| compound | case | functional | remark | result |
|---|---|---|---|---|
| 4H-SiC(0001), with one H on each top Si atom | etch step (*C)3SiH + HF(g) → (*C)2SiHF + *CH (HF breaking the Si-C back bond), 0.98 nm² cell | transition-state theory on HSE06-D3(BJ)//r2SCAN+rVV10 with a ωB97M-V cluster correction | r2SCAN+rVV10 missed its lab check on barriers; on the hexagonally stacked one of this polytype's two terraces | log10(r/s⁻¹) for barrier crossing per vacant site from the gas at 1 Torr and 25 °C -35.6; log10(r/s⁻¹) for barrier crossing per vacant site from the gas at 1 Torr and 250 °C -19.1; log10(r/s⁻¹) for barrier crossing per vacant site from the gas at 1 Torr and 600 °C -10.3; log10 of the rate constant in s⁻¹ for reaction from the adsorbed state at 25 °C -29.6 |
| Si₃N₄ (amorphous, surface F: 4.3 nm⁻², surface NH: 4.3 nm⁻²) | etch step (*N)3SiF + H2O(g) → (*N)2SiF(OH) + *NH (H2O breaking the Si-N back bond), Si site with initial bond lengths Si-F 1.58 Å and Si-N 1.73, 1.77, 1.80 Å, breaking the 1.80 Å bond, 1.16 nm² cell | transition-state theory on rev-vdW-DF2//r2SCAN+rVV10 | r2SCAN+rVV10 missed its lab check on barriers; a higher saddle may lie on the way; its edge-sharing tetrahedra may be unusually reactive; one patch of a glass that a learned potential made; one site of one small amorphous model; the surface is metastable, as it has a lower form | log10(r/s⁻¹) for barrier crossing per vacant site from the gas at 1 Torr and 25 °C -3.2; log10(r/s⁻¹) for barrier crossing per vacant site from the gas at 1 Torr and 250 °C -1.3; log10(r/s⁻¹) for barrier crossing per vacant site from the gas at 1 Torr and 600 °C -0.2; log10 of the rate constant in s⁻¹ for reaction from the adsorbed state at 25 °C -1.4; log10 of the rate constant in s⁻¹ for reaction from the adsorbed state at 250 °C 4.1; log10 of the rate constant in s⁻¹ for reaction from the adsorbed state at 600 °C 7.0 |
| Si₀.₅Ge₀.₅(100)-2×1 with one H saturating the dangling bond of each dimer atom | etch step (*Si)2Si(OH)2 + H2O(g) → (*Si)Si(OH)3 + *SiH (H2O breaking the Si-Si back bond; once the site has reacted with 1 H2O), Si site with initial bond lengths Si–O 1.64 and 1.65 Å, Si–Si 2.36 and 2.36 Å, cleavage of the 2.36 Å bond, 1.22 nm² surface cell | transition-state theory on HSE06-D3(BJ)//r2SCAN+rVV10 | r2SCAN+rVV10 missed its lab check on barriers; one random arrangement of the alloy | log10(r/s⁻¹) for barrier crossing per vacant site from the gas at 1 Torr and 25 °C -13.0; log10(r/s⁻¹) for barrier crossing per vacant site from the gas at 1 Torr and 250 °C -6.8; log10(r/s⁻¹) for barrier crossing per vacant site from the gas at 1 Torr and 600 °C -3.4; log10 of the rate constant in s⁻¹ for reaction from the adsorbed state at 25 °C -10.2; log10 of the rate constant in s⁻¹ for reaction from the adsorbed state at 250 °C -0.9; log10 of the rate constant in s⁻¹ for reaction from the adsorbed state at 600 °C 4.1 |
| clean Si(001) 2×1 | reaction PH3(g) → PH2* + H* (dissociative adsorption; PH2 goes to the Si atom and H to the As atom) at the two atoms of one dimer (bare Si and bare As), surface supercell of 2.36 nm² | transition-state theory on HSE06-D3(BJ)//r2SCAN+rVV10 | r2SCAN+rVV10 missed its lab check on barriers; a higher saddle may lie on the way; its electronic state is in doubt | log10(rate/s⁻¹) per free site from the gas at 1 Torr, 400 °C 2.0; log10(rate/s⁻¹) per free site from the gas at 1 Torr, 600 °C 2.2; log10(rate/s⁻¹) per free site from the gas at 1 Torr, 800 °C 2.3; log10(rate/s⁻¹) per free site from the gas at 1 Torr, 1000 °C 2.4 |
| α-cristobalite SiO2(101) with 4.9 single silanols per nm² | reaction O-AlMe(OiPr)* + H2O → O-Al(OH)(OiPr)* + CH4 (co-reactant's ligand exchange; following O-H* + AlMe2(OiPr) → O-AlMe(OiPr)* + CH4; the grafted Al is bonded to one O and one OH of the surface), 1.63 nm² cell | transition-state theory on RPBE//r2SCAN+rVV10 | r2SCAN+rVV10 missed its lab check on barriers; a lower path may exist | log10(rate/s⁻¹) per free site from the gas at 1 Torr, 100 °C -7.5; log10(rate/s⁻¹) per free site from the gas at 1 Torr, 200 °C -5.5; log10(rate/s⁻¹) per free site from the gas at 1 Torr, 300 °C -4.2; log10(rate/s⁻¹) per free site from the gas at 1 Torr, 400 °C -3.2; log10 of the rate constant in s⁻¹ from the adsorbed state at 100 °C -1.8; log10 of the rate constant in s⁻¹ from the adsorbed state at 200 °C 1.4 |
| InN(0001) with H background coverage around the reaction site | reaction In(CH3)3(g) + NH2* → NH(In(CH3)2)* + CH4(g) (exchange with a surface group; the two bonds swap partners) at a surface In atom, 75% H coverage of the top-layer atoms, H bonded to a neighbouring In, lateral cell area 1.30 nm² | transition-state theory on HSE06-D3(BJ)//r2SCAN+rVV10 | not checked against measurements; a lower path may exist; the surface rearranged as it relaxed | log10(rate/s⁻¹) per free site from the gas at 1 Torr, 400 °C -3.9; log10(rate/s⁻¹) per free site from the gas at 1 Torr, 550 °C -3.2; log10(rate/s⁻¹) per free site from the gas at 1 Torr, 700 °C -2.6; log10 of the rate constant in s⁻¹ from the adsorbed state at 400 °C 3.8; log10 of the rate constant in s⁻¹ from the adsorbed state at 550 °C 5.3; log10 of the rate constant in s⁻¹ from the adsorbed state at 700 °C 6.4 |
| Si(100) 2×1 with both atoms of every dimer bearing one F | etch step (*Si)2(*SiF)Si• + COF2(g) → (*Si)2(*SiF)SiF + COF(g) (the dangling bond taking F from COF2), cell area 1.18 nm² | transition-state theory on r2SCAN+rVV10 | this method missed its lab check on barriers; semilocal DFT tends to lower or remove radicals' barriers | log10(rate/s⁻¹) per free site, from the gas at 1 Torr and 25 °C -11.6; log10(rate/s⁻¹) per free site, from the gas at 1 Torr and 250 °C -5.6; log10(rate/s⁻¹) per free site, from the gas at 1 Torr and 600 °C -2.1; log10 of the rate constant (s⁻¹) from the adsorbed state at 25 °C -7.4; log10 of the rate constant (s⁻¹) from the adsorbed state at 250 °C 1.3; log10 of the rate constant (s⁻¹) from the adsorbed state at 600 °C 5.9 |
| amorphous AlF3 | ligand transfer F* + HCl → Cl* + HF, which hands Cl to a top Al atom (originally bonded to 5 F), 1.39 nm² cell | transition-state theory on HSE06-D3(BJ)//r2SCAN+rVV10 | r2SCAN+rVV10 missed its lab check on barriers; a higher saddle may lie on the way; one site of one small amorphous model; the barrier may be largely the molecule's release from another site; the products lie above the transition state | log10(rate/s⁻¹) per free site, from the gas at 1 Torr and 150 °C -0.1; log10(rate/s⁻¹) per free site, from the gas at 1 Torr and 250 °C 0.4; log10(rate/s⁻¹) per free site, from the gas at 1 Torr and 350 °C 0.7; log10 of the rate constant (s⁻¹) from the adsorbed state at 150 °C 2.0; log10 of the rate constant (s⁻¹) from the adsorbed state at 250 °C 4.1; log10 of the rate constant (s⁻¹) from the adsorbed state at 350 °C 5.5 |
| β-ZrF4(100) | ligand transfer F* + HI → I* + HF, which hands I to a top Zr atom (originally bonded to 6 F), 1.54 nm² cell | transition-state theory on ωB97M-V//r2SCAN+rVV10 | r2SCAN+rVV10 missed its lab check on barriers; a lower path may exist; the products lie above the transition state | log10(rate/s⁻¹) per free site, from the gas at 1 Torr and 150 °C -1.3; log10(rate/s⁻¹) per free site, from the gas at 1 Torr and 250 °C -0.7; log10(rate/s⁻¹) per free site, from the gas at 1 Torr and 350 °C -0.2; log10 of the rate constant (s⁻¹) from the adsorbed state at 150 °C 2.6; log10 of the rate constant (s⁻¹) from the adsorbed state at 250 °C 4.5; log10 of the rate constant (s⁻¹) from the adsorbed state at 350 °C 5.7 |
| hydrogen-terminated Ge(110) surface | reaction Ge2H6(g) + H* → GeH3* + GeH4(g) (exchange with a surface group; the molecule's Ge atom gives one of its own H atoms to the leaving group, and takes the surface's) at a surface Ge atom, surface supercell of 1.36 nm² | transition-state theory on ωB97M-V//r2SCAN+rVV10 | not checked against measurements | log10(rate/s⁻¹) per free site from the gas at 1 Torr, 300 °C -9.1; log10(rate/s⁻¹) per free site from the gas at 1 Torr, 400 °C -7.2; log10(rate/s⁻¹) per free site from the gas at 1 Torr, 500 °C -5.8; log10 of the rate constant in s⁻¹ from the adsorbed state at 300 °C -1.0; log10 of the rate constant in s⁻¹ from the adsorbed state at 400 °C 1.1; log10 of the rate constant in s⁻¹ from the adsorbed state at 500 °C 2.7 |
| SnF₄(001) facet | ligand transfer F* + Al(CH3)3 → CH3* + AlF(CH3)2, which hands CH3 to a top Sn atom (originally bonded to 6 F), cell area 1.65 nm² | transition-state theory on RPBE//r2SCAN+rVV10 | r2SCAN+rVV10 missed its lab check on barriers; a higher saddle may lie on the way; a lower path may exist | log10(rate/s⁻¹) per free site, from the gas at 1 Torr and 150 °C -11.9; log10(rate/s⁻¹) per free site, from the gas at 1 Torr and 250 °C -9.9; log10(rate/s⁻¹) per free site, from the gas at 1 Torr and 350 °C -8.4 |
| clean Ti(0001) slab | etch step CF4(g) → CF3 (on 3 Ti) + F (on 3 Ti) (CF4 breaking its C-F bond), cell area 1.19 nm² | transition-state theory on RPBE//r2SCAN+rVV10 | not checked against measurements; its electronic state is in doubt; r2SCAN+rVV10's magnetism here may be an artefact | log10(rate/s⁻¹) per free site, from the gas at 1 Torr and 25 °C -14.4; log10(rate/s⁻¹) per free site, from the gas at 1 Torr and 250 °C -6.7; log10(rate/s⁻¹) per free site, from the gas at 1 Torr and 600 °C -2.4 |